crystal, case, method, remark, "core-level Mg 2p3/2 binding energy (from the vacuum level of the adsorbate-free surface, calibrated to one measured line) [eV]"
bare MgO(100), "surface Mg atom (bonded to 5 O, and to Cl of the adsorbate; 0.1 Å above the adsorbate-free surface's top heavy atom; one of 3 alike) beside intact adsorbed BCl3, coverage 0.71 per nm²", r²SCAN ΔSCF on r²SCAN+rVV10 geometries, "its lab check passed, but had no case like this; its calibration, in a metal, may not carry over; a bond of the surface opens", 54.08